Calculated properties

TaWS4 in Pmmn, sheet, 2 layers / r²SCAN+D3(BJ) / cleavage energy E_cl: 0.50 J/m^2
(110)-oriented NiPtCo₄ surface in Pmm2, film thickness 4.1 Å / MACE-MPA-0 (machine-learned potential) / E_surf: 1.93 J/m^2
Al₂AgNaSe₄ in I4̄ / DFT (PBEsol) / bulk modulus: 47 GPa
Pd₂SrS₄ in P2₁/m, neutral strontium vacancy, 28-atom cell, chemical potentials of the pure elements / PET-OMAD-S (machine-learned potential) / defect formation energy: 5.20 eV
Ru3CuAl8 in Immm / MACE-MPA-0 (machine-learned potential) / ΔH_f: -0.51 eV atom⁻¹
spodumene (AlLiSi₂O₆), (001) face, film thickness 9.8 Å / HISS / electron affinity: 2.05 eV
(112̄0)-oriented FeBaTeO₆ surface in P312, film thickness 7.6 Å / HSE06 hybrid DFT / largest atomic spin magnetic moment: 4.106 Bohr magnetons
CrPd14Te in P4/mmm, neutral Cr-on-Pd antisite (site 4 of 5), 32-atom cell, from the pure elements / PET-OMat-S (machine-learned potential) / defect formation energy: -0.07 eV
ZnFePO5 in P-1, neutral Fe interstitial, 32-atom cell, from the pure elements / DFT (PBEsol) / defect formation energy: 0.45 eV
Zn₄Mg₃S₂Se₅ in R3m, neutral magnesium vacancy (next to 1 S and 3 Se), 42-atom simulation cell / DFT-LDA / total spin moment per cell: 0.000 Bohr magnetons / largest atomic spin magnetic moment: 0.000 Bohr magnetons
(110)-oriented Mo₄Ta₅Hf surface in P4/mmm, film thickness 6.8 Å / HSE12 / computed E_gap: 0.00 eV
AlGa₆CN₆ in C222₁, large pair separation / r2SCAN meta-GGA (remark: doubtful: the moment doesn't fit the electron count, so bands are partly filled on this k-mesh) / total spin moment per cell: 1.4 Bohr magnetons / largest atomic spin magnetic moment: 0.265 Bohr magnetons
GaAl4P2As3 in Imm2, neutral P vacancy (next to 4 Al), 30-atom cell, from the pure elements / vdW-DF-C09 (remark: doubtful: it includes the strain energy of another functional's geometry) / defect formation energy: 3.98 eV
rock-salt HfC in Fm-3m, Pd substituting for Hf, 25% Pd / optB88-vdW / density of states N(E) averaged over approximately E_F ± 0.4 eV: 0.496 states/eV per atom
WTiSiC3 in P3m1, (11-20) surface, 9.5 Å film / mBEEF (remark: doubtful: it includes the strain energy of another functional's geometry) / E_surf: 1.79 J/m^2
Al₂CaO₄ in P2₁/m, scandium substitutional on calcium, substitution level 1/4 / HSE06 hybrid DFT / computed widest gap in the density of states around E_F: 4.874 eV / computed HOMO-LUMO energy gap ΔE_HL: 1.732 eV / total spin moment per cell: 1 Bohr magnetons / largest atomic spin magnetic moment: 0.639 Bohr magnetons
davemaoite (CaSiO₃) in Pm3̄m, yttrium substitutional on calcium, 25% Y doping / DFT-LDA (remark: doubtful) / total spin moment per cell: 0.219 Bohr magnetons / largest atomic spin magnetic moment: 0.040 Bohr magnetons
Ag₆SrBa₂ in P3̄1m, neutral barium vacancy, 27-atom cell, chemical potentials of the pure elements / r²SCAN+SOC (remark: doubtful: it includes the strain energy of another functional's geometry) / defect formation energy: 2.82 eV
IrFe₃Sr₄Si₄ in P4̄m2, neutral silicon vacancy (next to 4 Fe), 24-atom cell, chemical potentials of the pure elements / r2SCAN meta-GGA (remark: doubtful) / defect formation energy: 1.61 eV
(001)-oriented MnAsSe surface in P2₁/c, film thickness 8.0 Å / HSE06 hybrid DFT (remark: doubtful) / work function Φ: 4.63 eV
GeSb₂Te₄ in R3m, thallium substitutional on germanium, substitution level 1/4 / DFT-LDA (remark: doubtful: it includes the strain energy of another functional's geometry) / substitution energy E_sub: 0.08 eV
(001)-oriented AgCr₂S₄ surface in C2/m, film thickness 10.5 Å / DFT-LDA / work function Φ: 5.37 eV
Sc₂SeS in R3m / DFT (PBEsol) / cell volume per atom: 18.3 A^3/atom
CuGe₃As₄ in Pmn2₁, phosphorus substitutional on arsenic (site 1 of 3), substitution level 1/16 / DFT (PBEsol) / density of states N(E) averaged over approximately E_F ± 0.4 eV: 0.282 states/eV per atom
Ti3Ir2Ge3 in P-62m / MS0 (remark: doubtful: the cell isn't fully relaxed) / density of states N(E) averaged over approximately E_F ± 0.4 eV: 0.569 states/eV per atom
Co2PtTe6 in P-31m, (11-20) surface, 10.0 Å film / r2SCAN meta-GGA / work function Φ: 5.00 eV
(101̄0)-oriented InCuLa surface in P6̄2m, film thickness 12.9 Å / DFT (PBEsol) / density of states N(E) averaged over approximately E_F ± 0.2 eV: 0.782 states/eV per atom
NbHf₃VC₅, film with its surfaces parallel to the (010) planes, film thickness ~9 Å, plane indexed on the ordered lattice, W replacing the outermost Nb atoms / DFT (PBEsol) / density of states N(E) averaged over approximately E_F ± 0.2 eV: 0.286 states/eV per atom
NiSc₇Cl₁₂ in R3̄, neutral scandium vacancy (next to 5 Cl and 1 Ni), 40-atom simulation cell / DFT (PBEsol) / total spin moment per cell: 1 Bohr magnetons / largest atomic spin magnetic moment: 0.209 Bohr magnetons
SnZnF₆ in R3̄ / HSE06 hybrid DFT / computed smallest direct gap: 6.248 eV
(112̄0)-oriented Zn₂Au₄YMg surface in R3̄m, film thickness 6.7 Å / HSE06 hybrid DFT / work function Φ: 4.12 eV
ZnCd₄Se₅ in R3m / optPBE-vdW (remark: doubtful: it includes the strain energy of another functional's geometry) / ΔH_f: -0.61 eV atom⁻¹